Simulation summary

Crystal & Space group & Method & Remark & Result \\
\hline
CsScGeBr$_{6}$ & P312 & r2SCAN+D3(BJ) & - & lowest ω$_{opt}$(Γ) (< 0 if imaginary) 20.85 cm⁻¹; mean clamped-ion dielectric constant 3.428; mean long-wavelength refractive index 1.851; linear birefringence (e-ray index minus o-ray index) -0.265 \\
RhPt3 & Pmmm & r²SCAN & - & electron-phonon mass enhancement parameter λ 0.667; electron mean free path at 300 K 3.740 nm \\
InGa3N4 & Amm2 & r²SCAN & - & enthalpy of formation -0.4 eV per atom \\
Bi$_{2}$SO$_{6}$ & Ccce & r2SCAN+D4 & - & atomic volume 13 Å³ per atom \\
KIBr2 & P63/mmc & DD-RSH-CAM & - & theoretical band gap 4.5 eV \\
Zn2LaSi2 & P4/mmm & HSE & - & lowest ω$_{opt}$(Γ) (< 0 if imaginary) 67.08 cm⁻¹ \\
InGa2AlSb4 & I-4 & PET-MAD-S 1.6 (machine-learned potential) & without LO-TO splitting & highest optical phonon frequency at Γ 299 cm⁻¹ \\
In2Sb2Te5Se & Pm & rVV10 & - & enthalpy of formation -0.2 eV per atom \\